crystal & symmetry & case & functional & remark & mean initial-state Sn 3d binding energy shift of 3 atoms at 2.3 Å from the defect centre, relative to the pristine crystal [eV] \\
\hline
rutile SnO2 & P42/mnm & S on O's site, charge 0 & DFT-r2SCAN & such values missed their lab check, which had only other elements & 0.08 \\